{"formula": "B2NP", "sg": "I-42d, #122", "case": "biaxially strained by -3.6% in the (001) plane, cell otherwise fixed", "xc": "HSE06+BSE", "refractive index at 589 nm including excitonic effects": 2.755}
{"formula": "ZnSi3", "sg": "P-6m2, #187", "xc": "SCAN", "DOS within ~0.2 eV of EF [states/eV per atom]": 0.358, "mean carrier speed at the Fermi energy [10⁵ m/s]": 12.11}
{"formula": "K2AuH5", "sg": "I4mm, #107", "xc": "DFT-PBEsol", "average electron effective mass [m_0]": 0.77}
{"formula": "Mg2SnTe3", "sg": "Immm, #71", "xc": "DFT-r2SCAN", "remark": "without LO-TO splitting", "highest optical phonon frequency at Γ [cm-1]": 204}
{"formula": "Al2BAs3", "sg": "Imm2, #44", "case": "biaxially strained by +1% in the (100) plane, cell otherwise fixed", "xc": "DFT-HSE06", "theoretical direct gap Eg,dir [eV]": 1.774, "ΔE vs. the undeformed cell [meV per atom]": 2.882, "⟨σ∥⟩ (tension positive) [GPa]": 2.338}
{"formula": "CrB-type niobium monoboride", "case": "sheared by +1.5% between the [001] and [010] axes", "xc": "optB86b-vdW", "DOS within ~0.2 eV of EF [states/eV per atom]": 0.239, "mean carrier speed at the Fermi energy [10⁵ m/s]": 5.929, "ΔE vs. the undeformed cell [meV per atom]": 1.546, "τ_shear [GPa]": 2.885}
{"formula": "Mg2ScGe", "sg": "P4/mmm, #123", "xc": "DFT-PBEsol", "remark": "without LO-TO splitting", "highest optical phonon frequency at Γ [cm-1]": 311}
{"formula": "BaMgPH", "sg": "P63mc, #186", "xc": "WC", "remark": "without LO-TO splitting", "highest optical phonon frequency at Γ [cm-1]": 1132}